DFT results

Within PBE0-D3(BJ), the gas-phase reaction Cu(hfac)(OH2) → Cu(hfac) + H2O (hfac: hexafluoroacetylacetonato) is found to have a Cu-O distance to the leaving ligand in the reactant of 1.948 Å, a total Wiberg-Mayer bond order to the leaving ligand of 0.24, a relaxed force constant of the bond that breaks of 108 N/m, a Bader charge on the leaving ligand in the reactant of 0.09 e and an electronic dissociation energy to unrelaxed fragments of 109 kJ/mol.

the gas-phase reaction CuCl(OH2) → CuCl + H2O was studied in PBE0-D3(BJ), where its Cu-O distance to the leaving ligand in the reactant equals 1.928 Å, its total Wiberg-Mayer bond order to the leaving ligand equals 0.23, its relaxed force constant of the bond that breaks equals 133 N/m, its Bader charge on the leaving ligand in the reactant equals 0.08 e and its electronic dissociation energy to unrelaxed fragments equals 120 kJ/mol.

the gas-phase reaction Cu(thd) → Cu + thd (thd: 2,2,6,6-tetramethyl-3,5-heptanedionato) was studied in PBE0-D3(BJ), where its Cu-O distance to the leaving ligand in the reactant equals 1.872 Å, its total Wiberg-Mayer bond order to the leaving ligand equals 0.59, its Bader charge on the leaving ligand in the reactant equals -0.69 e and its electronic dissociation energy to unrelaxed fragments equals 383 kJ/mol.